First-principles data

Compound  Symmetry  Case  Theory  Remark  Result
rhombohedral Pb₆ZnSTe₆  R3m  -  PET-OMAD-S (machine-learned potential)  -  lowest optical phonon at the zone centre (negative if imaginary) 21.57 cm⁻¹
Pt2PbSi2  P63/mmc  -  MACE-MPA-0 (machine-learned potential)  -  lowest optical phonon at the zone centre (negative if imaginary) 37.47 cm⁻¹
HgZn3S4  P3m1  +2% biaxial strain in the (0001) plane, other dimensions held  DFT-PBEsol  -  lowest optical phonon at the zone centre (negative if imaginary) 31.85 cm⁻¹
C6H4ClNO2  P1  at 4 GPa  r2SCAN+D3(BJ)  -  lowest optical phonon at the zone centre (negative if imaginary) 95.93 cm⁻¹
monoclinic Rb₂Si₃Te₅  C2/m  -  DFT-PBEsol  -  lowest optical phonon at the zone centre (negative if imaginary) 27.70 cm⁻¹
tetragonal MnFe₂Pt₂Ni₅  P4mm  -  PET-OMat-S (machine-learned potential)  -  lowest optical phonon at the zone centre (negative if imaginary) 48.09 cm⁻¹
orthorhombic TiNbSb  Pnma  -  PET-OMat-S (machine-learned potential)  -  lowest optical phonon at the zone centre (negative if imaginary) 29.28 cm⁻¹
tetragonal CClN  I4mm  -  HSE06+D3  -  lowest optical phonon at the zone centre (negative if imaginary) 116.9 cm⁻¹
rhombohedral Cd₃Al₂S₅Se  R3  -  SevenNet-l3i5 (machine-learned potential)  -  lowest optical phonon at the zone centre (negative if imaginary) 47.38 cm⁻¹
LiTiPt2  P4/mmm  -  DFT-PBEsol  -  lowest optical phonon at the zone centre (negative if imaginary) 107.1 cm⁻¹
Ga6Al2Se5S3  P3m1  -  PET-MAD-S 1.6+D3(BJ) (machine-learned potential)  -  lowest optical phonon at the zone centre (negative if imaginary) 14.38 cm⁻¹
C3H5P3O8  Cmc21  -  SevenNet-l3i5+D3(BJ) (machine-learned potential)  -  lowest optical phonon at the zone centre (negative if imaginary) 28.10 cm⁻¹
orthorhombic TiW₄  Fmmm  -  MACE-MPA-0 (machine-learned potential)  -  lowest optical phonon at the zone centre (negative if imaginary) 71.90 cm⁻¹
A15 V₃Pb  -  -  DFT-r2SCAN  -  lowest optical phonon at the zone centre (negative if imaginary) 66.70 cm⁻¹
tetragonal Na₄SeO₅  I4  -  DFT-PBEsol  -  lowest optical phonon at the zone centre (negative if imaginary) 137.9 cm⁻¹; mean electronic relative permittivity 2.962; long-wavelength refractive index (mean over directions) 1.721
orthorhombic Sb₂GaPAs₂  Imm2  keeping the In₂GaPAs₂ lattice  MACE-MPA-0 (machine-learned potential)  -  lowest optical phonon at the zone centre (negative if imaginary) 15.97 cm⁻¹
α-arsenic  -  uniaxial strain ε = +2% along [11̄00]  PET-OMAD-S+D3(BJ) (machine-learned potential)  doubtful: it relaxed to a cell whose proportions differ from the given one's by over 8%  lowest optical phonon at the zone centre (negative if imaginary) 129.7 cm⁻¹
tetragonal MgIn₂  I4/mmm  -  DFT-PBEsol  -  lowest optical phonon at the zone centre (negative if imaginary) 56.72 cm⁻¹
monoclinic CuFe₂Se₄  C2/m  -  DFT-PBEsol  -  lowest optical phonon at the zone centre (negative if imaginary) 81.26 cm⁻¹
AlB2-type chromium diboride  -  ε_biax = +1.5% in the (0001) plane  DFT (LDA)  -  lowest optical phonon at the zone centre (negative if imaginary) 431.4 cm⁻¹
tetragonal RbBrF  I4/mmm  -  SevenNet-l3i5 (machine-learned potential)  -  lowest optical phonon at the zone centre (negative if imaginary) 45.63 cm⁻¹
hexagonal Hf₃Pd₂In₃  P6̄2m  -  PET-MAD-S 1.6 (machine-learned potential)  -  lowest optical phonon at the zone centre (negative if imaginary) 78.38 cm⁻¹
WTi2IrO8  Cmm2  -  PET-OMat-S (machine-learned potential)  -  lowest optical phonon at the zone centre (negative if imaginary) 113.4 cm⁻¹
tetragonal AgIn₃As₂S₂  P4̄m2  -  DFT-PBEsol  -  lowest optical phonon at the zone centre (negative if imaginary) 35.88 cm⁻¹
GeC  P3m1  at 5 GPa  GFN1-xTB (tight binding)  -  lowest optical phonon at the zone centre (negative if imaginary) 87.44 cm⁻¹
trigonal Mg₃STe₂  P3m1  -  DFT-r2SCAN  -  lowest optical phonon at the zone centre (negative if imaginary) 26.63 cm⁻¹
cubic ZnRh₇  Fm3̄m  -  DFT-PBEsol  -  lowest optical phonon at the zone centre (negative if imaginary) 115.9 cm⁻¹
rhombohedral ZnGaSbS  R3m  -  PET-OMat-S (machine-learned potential)  -  lowest optical phonon at the zone centre (negative if imaginary) 53.23 cm⁻¹
rhombohedral Ti₄WC₄N  R3̄m  -  SevenNet-0 (machine-learned potential)  -  lowest optical phonon at the zone centre (negative if imaginary) 56.72 cm⁻¹
rhombohedral TiW₆Al  R3̄m  -  PET-OMat-S (machine-learned potential)  -  lowest optical phonon at the zone centre (negative if imaginary) 93.63 cm⁻¹
Li2CdIn  F-43m  -  PET-OMAD-S (machine-learned potential)  -  lowest optical phonon at the zone centre (negative if imaginary) 125.2 cm⁻¹
monoclinic C₁₂H₁₂S₄  P2₁/c  1 GPa  r2SCAN+D3(BJ)  -  lowest optical phonon at the zone centre (negative if imaginary) 23.56 cm⁻¹